DFT results

Q: What does CCSD(T)//ωB97X-D3(BJ) give for the gas-phase dissociative electron attachment e⁻ + Si(GeH3)F3 → SiF3⁻ + GeH3 (remark: not checked against measurements)?
A: The E$_{th}$ (thermochemical, 0 K) is 1.04 eV.

Task: estimate the DFT (r2SCAN) result for non-polar orthorhombic (Pbcn) HfO2 with Ce on 6.25% of the cation sites (clamped to the polar phase's (001) plane at -2% biaxial strain, in its own lowest orientation, one quasi-random Hf30Ce2O64 cell) (remark: not checked against measurements).
Answer: energy referenced to the polar Pca21 film -11.5 meV per formula unit

Q: What does B3LYP-D4/C-PCM with 12 explicit outer waters give for the aqueous [VO(H$_{3}$SiO$_{4}$)(OH)$_{2}$] complex (tetrahedral, singlet, ligand bound by 1 O, protonated at O ×3; ligand, in any protonation state: silicate)?
A: The average distance between V and the ligand's coordinating O is 1.792 Å, the mean V–O(oxido) bond length is 1.595 Å, the V–O(H) bond length (avg.) is 1.744 Å, the count of donated hydrogen bonds to outer-sphere water is 5 and the number of HOH···solute hydrogen bonds from the outer waters is 4.

Task: estimate the optB88-vdW//r²SCAN+rVV10 result for bis(ethylcyclopentadienyl)ruthenium adsorbed on a full inhibitor layer of butanal (bound by butanal → C4H7O* + ½ H2; 5.9 per nm²) on Mo(110) (clean surface) (1.54 nm² periodic slab model) (remark: not checked against measurements).
Answer: molecular adsorption energy (negative if bound) -0.78 eV